First-principles data

Formula; Method; Remark; Result
amorphous Y90Hf10 oxide; r2SCAN+rVV10; "a learned potential made the glass; this method failed its lab check; its conductivities tend to be low"; Allen-Feldman thermal conductivity at 600 K 1.01 W/mK
a-Al0.75Ti0.25O1.625; r2SCAN+rVV10; "a learned potential made the glass; this method failed its lab check; its conductivities tend to be low"; Allen-Feldman thermal conductivity at 600 K 1.78 W/mK
a-Si0.55Ca0.2Zr0.17B0.08O1.76; r2SCAN+rVV10; "a learned potential made the glass; this method failed its lab check; its conductivities tend to be low"; Allen-Feldman thermal conductivity at 600 K 0.867 W/mK
amorphous Zr36Al26Nb23Y15 oxide; r2SCAN+rVV10; "a learned potential made the glass; this method failed its lab check; its conductivities tend to be low"; Allen-Feldman thermal conductivity at 600 K 1.18 W/mK
a-Al0.84Nb0.16O1.66; r2SCAN+rVV10; "a learned potential made the glass; this method failed its lab check; its conductivities tend to be low"; "Allen-Feldman thermal conductivity at 100 K 0.507 W/mK; Allen-Feldman thermal conductivity at 150 K 0.804 W/mK; Allen-Feldman thermal conductivity at 200 K 1.04 W/mK; Allen-Feldman thermal conductivity at 250 K 1.21 W/mK; Allen-Feldman thermal conductivity at 400 K 1.50 W/mK; Allen-Feldman thermal conductivity at 500 K 1.60 W/mK"
a-Hf0.74Al0.18La0.08O1.87; r2SCAN+rVV10; "a learned potential made the glass; this method failed its lab check; its conductivities tend to be low"; Allen-Feldman thermal conductivity at 600 K 0.976 W/mK
amorphous Ge35Sb32Te33; r2SCAN+rVV10; "a learned potential made the glass; this method failed its lab check; its conductivities tend to be low"; Allen-Feldman thermal conductivity at 600 K 0.166 W/mK
amorphous Hf61La31Zr8 oxide; r2SCAN+rVV10; "a learned potential made the glass; this method failed its lab check; its conductivities tend to be low"; "Allen-Feldman thermal conductivity at 100 K 0.406 W/mK; Allen-Feldman thermal conductivity at 150 K 0.549 W/mK; Allen-Feldman thermal conductivity at 200 K 0.653 W/mK; Allen-Feldman thermal conductivity at 250 K 0.726 W/mK; Allen-Feldman thermal conductivity at 400 K 0.838 W/mK; Allen-Feldman thermal conductivity at 500 K 0.872 W/mK"
amorphous Si64Zn23Zr13 oxide; r2SCAN+rVV10; "a learned potential made the glass; this method failed its lab check; its conductivities tend to be low"; "Allen-Feldman thermal conductivity at 100 K 0.393 W/mK; Allen-Feldman thermal conductivity at 150 K 0.525 W/mK; Allen-Feldman thermal conductivity at 200 K 0.615 W/mK; Allen-Feldman thermal conductivity at 250 K 0.680 W/mK; Allen-Feldman thermal conductivity at 400 K 0.796 W/mK; Allen-Feldman thermal conductivity at 500 K 0.839 W/mK"
a-(CaO)0.3(Al2O3)0.1(SiO2)0.6; r2SCAN+rVV10; "a learned potential made the glass; this method failed its lab check; its conductivities tend to be low"; Allen-Feldman thermal conductivity at 600 K 1.03 W/mK
a-Ga20Ge34Se16Te30; r2SCAN+rVV10; "a learned potential made the glass; this method failed its lab check; its conductivities tend to be low"; "Allen-Feldman thermal conductivity at 100 K 0.168 W/mK; Allen-Feldman thermal conductivity at 150 K 0.179 W/mK; Allen-Feldman thermal conductivity at 200 K 0.184 W/mK; Allen-Feldman thermal conductivity at 250 K 0.186 W/mK; Allen-Feldman thermal conductivity at 400 K 0.189 W/mK; Allen-Feldman thermal conductivity at 500 K 0.189 W/mK"
a-B78N22 (density 2.094 g/cm³); r2SCAN+rVV10; "a learned potential made the glass; the alloy has partly unmixed; this method failed its lab check; its conductivities tend to be low"; "Allen-Feldman thermal conductivity at 100 K 0.404 W/mK; Allen-Feldman thermal conductivity at 150 K 0.698 W/mK; Allen-Feldman thermal conductivity at 200 K 0.969 W/mK; Allen-Feldman thermal conductivity at 250 K 1.20 W/mK; Allen-Feldman thermal conductivity at 400 K 1.64 W/mK; Allen-Feldman thermal conductivity at 500 K 1.80 W/mK"